Simulation summary

With PW6B95-D3(BJ)//ωB97X-D3(BJ), we obtain for the initial complex of IrF6 with Zn(C2H5)2 on the gas-phase ligand-exchange pathway to Ir(C2H5)F5 + Zn(C2H5)F (on the quartet potential energy surface) (remark: not checked against measurements; strong spin-orbit coupling is left out) an enthalpy at 298 K relative to the separated reactants of -229.9 kJ/mol. With r2SCAN, we obtain for an In atom (bonded to 5 O; 3.98 Å from the defect) at interstitial H (charge -1; as a hydroxyl; nearest metals In at 2.4 Å, In at 2.5 Å, Ga at 2.6 Å, Zn at 2.7 Å and Zn at 2.8 Å) in amorphous In-Ga-Zn-O (In:Ga:Zn = 3:1:2) (remark: not checked against measurements; a learned potential made the glass; metals trap two of the electrons, and in HSE06 such forms are almost never as stable as charge +1; without the cell's charged background, about 0.2 eV higher per unit of positive charge; with the core hole its sign may differ) an initial-state In 1s binding-energy shift (relative to its element's mean in the defect-free film) of -0.07 eV and an initial-state In 1s binding-energy shift (relative to the same atom without the defect) of -0.20 eV. Calculations on an In atom (neighbours O at 2.07, 2.10, 2.11, 2.14 and 2.23 Å; nearest metal Ga at 2.93 Å; 2.28 Å from the defect) at an O vacancy (charge +1; the missing O was bonded to 3 In; nearest metals In at 2.1 Å, In at 2.2 Å, In at 2.3 Å, Zn at 2.9 Å and Ga at 3.4 Å) in a-InGaZnO4 (cooling rate 3 K/ps) with HSE06 on r2SCAN geometries (remark: a learned potential made the glass; this form is never the stable one in HSE06) yield a net s spin on the atom (in its PAW sphere) of 0.008 electrons, a net p spin on the atom (in its PAW sphere) of 0.009 electrons and a net d spin on the atom (in its PAW sphere) of 0.004 electrons. Calculations on an adlayer of atomic H on Si-terminated NiSi2(111) (1.15 nm² cell) with rev-vdW-DF2 (remark: not checked against measurements; the surface itself rearranges) yield a mean formation energy per adsorbate (15.6 per nm², against H2(g)) of -0.05 eV, a mean formation energy per adsorbate (18.2 per nm², against H2(g)) of -0.01 eV and a mean formation energy per adsorbate (23.4 per nm², against H2(g)) of 0.09 eV. With rev-vdW-DF2, we obtain for SiBr2I2 adsorbed on Si-terminated TiSi2(111) (Strukturbericht C54) (remark: this method missed its lab check) an adsorption energy (negative if bound) of -0.68 eV and a formation energy (against HBr(g), SiH4(g), HI(g) and H2(g)) of -3.50 eV. Calculations on one Mn atom on free-standing monolayer 1T-PtS2 with one S vacancy in the upper face (where it lands from below) with r2SCAN+rVV10 (remark: this method missed its lab check) yield a height above the sheet's mid-plane of -2.23 Å. Calculations on carbon-site sodium (NaC) in 4H-silicon carbide (4H structure, Na relaxed to an interstitial-like position next to the vacant hexagonal carbon site, defect charge +3, 1×10²⁰ defects per cm³, excluding scattering by free carriers, mean over crystal directions) with r2SCAN + T-matrix and Boltzmann transport (remark: this method missed its lab check on dopants that give free carriers; the defect's scattering is probably a little low) yield a lattice thermal conductivity at 300 K (free paths limited by boundaries to 20 nm) of 22.4 W/(m K), a lattice thermal conductivity at 300 K (free paths limited by boundaries to 100 nm) of 43.5 W/(m K) and a lattice thermal conductivity at 300 K (free paths limited by boundaries to 1000 nm) of 68.6 W/(m K). With r2SCAN, we obtain for a Zn atom (neighbours O at 1.95, 1.99, 2.09, 2.13 and 2.43 Å; nearest metal Zn at 2.95 Å; 2.4 Å from the defect) at interstitial H (charge 0; as H on metal; nearest metals Zn at 1.8 Å, Zn at 2.4 Å, Ga at 2.7 Å, Ga at 2.8 Å and In at 3.3 Å) in amorphous In-Ga-Zn-O (In:Ga:Zn = 1:3:6) (remark: a learned potential made the glass; the structure isn't a minimum in HSE06; the isotropic part lacks core polarization; this form is never the stable one in HSE06) an isotropic ⁶⁷Zn hyperfine coupling of -12.9 MHz, a principal ⁶⁷Zn hyperfine value (smallest in size) of -11.7 MHz, a principal ⁶⁷Zn hyperfine value (middle in size) of -13.0 MHz and a principal ⁶⁷Zn hyperfine value (largest in size) of -13.9 MHz. With r2SCAN, we obtain for an isolated 1.35 nm thick (110) slab of tungsten (No. 229) (6-layer slab at 300 K, current in the [001] direction) (remark: not checked against measurements) a ballistic conductance per width of 19.1 G₀/nm, a ballistic conductance per cross-sectional area of 1.10 ×10¹⁵ S/m², a ratio to the bulk's ballistic conductance per area of 1.26 and a ratio to the bulk's conductivity (at the same constant relaxation time) of 1.11. Calculations on the initial uptake of MoCl5 after the inhibitor acetylacetone (enol) (100 Pa; a layer with a one-molecule gap in each cell wherever it stays) on clean Mo(110) vs. SiOCH modelled as methylated a-SiO2 with 2.8 Si-CH3/nm² and 1.4 OH/nm² (at 10 Pa precursor) with transition-state theory on optB88-vdW//r2SCAN+rVV10 (no better than guessing on published processes) (remark: r2SCAN+rVV10 missed its lab check on sticking probabilities; first steps on ideal surfaces, not a film's selectivity; one patch of a glass that a learned potential made; the slab may have a lower form; this approach missed its lab check on selectivity; uptake on Mo(110) may be too high) yield a log10 of the uptake rate on Mo(110) over that on SiOCH (250 °C) of 2.3, a log10 of the uptake rate on Mo(110) over that on SiOCH (400 °C) of 2.9 and a log10 of the uptake rate on Mo(110) over that on SiOCH (550 °C) of 3.2. Calculations on the removal of one surface atom as SiBr4(g) on Si(100)-(2×1):H (one H on each dimer atom) with 6.8 H per nm² replaced by Br (1.18 nm² supercell) with HSE06//r2SCAN+rVV10 (remark: not checked against measurements; an upper bound) yield a removal energy (at the easiest site found, with any ligands taken from the surface) of 5.53 eV. With ωB97M-V//ωB97X-D3(BJ), we obtain for gaseous Sb(OH)⁺ (cation of: hydroxoantimony) a ground-state spin multiplicity of 2. With PBEsol, we obtain for Cl-doped Σ9 (114)[1-10] symmetric tilt grain boundary of fcc Cu (1 solute atom per 1.08 nm²) (remark: only its sign in r2SCAN was checked against measurements) a Rice-Wang change in the work of separation per solute atom (negative if embrittling) (solute left where the cleavage finds it) of -2.21 eV. With r2SCAN molecular dynamics, we obtain for a primary knock-on oxygen atom in magnesia (No. 225) (184-atom simulation box at 0 K, 6 bonded Mg neighbours, impulse along [-0.73 -0.14 -1] at 37° to the direction towards one of them, O atom 2.9 Å forward along the recoil axis and 0.6 Å off it) a farthest excursion of the struck atom (after a recoil of 11.9 eV) of 1.31 Å, a farthest excursion of the struck atom (after a recoil of 17.2 eV) of 1.78 Å, a farthest excursion of the struck atom (after a recoil of 20.6 eV) of 2.34 Å, a farthest excursion of the struck atom (after a recoil of 24.8 eV) of 3.23 Å, a farthest excursion of the struck atom (after a recoil of 27.1 eV) of 3.41 Å and a farthest excursion of the struck atom (after a recoil of 29.7 eV) of 3.39 Å. With RPBE + defect scattering theory, we obtain for aluminum-site magnesium (MgAl) in scandium trialuminide (No. 221) (remark: not checked against measurements) a residual resistivity in the dilute limit of 1.79 μΩ cm per at.%. With r2SCAN, we obtain for an In atom (neighbours O at 2.07, 2.10, 2.12, 2.15 and 2.29 Å; nearest metal In at 3.21 Å; 3.31 Å from the defect) at an O vacancy holding one H (charge 0; as H on metal; the missing O was bonded to 2 In, 1 Ga and 1 Zn; nearest metals In at 2.0 Å, In at 2.0 Å, In at 2.6 Å, In at 3.3 Å and Ga at 3.5 Å) in amorphous In-Ga-Zn-O (In:Ga:Zn = 5:1:3) (remark: a learned potential made the glass; the structure isn't a minimum in HSE06; it may ionize in a larger cell; this form is never the stable one in HSE06) a net s spin on the atom (in its PAW sphere) of 0.006 electrons, a net p spin on the atom (in its PAW sphere) of 0.001 electrons and a net d spin on the atom (in its PAW sphere) of 0.000 electrons.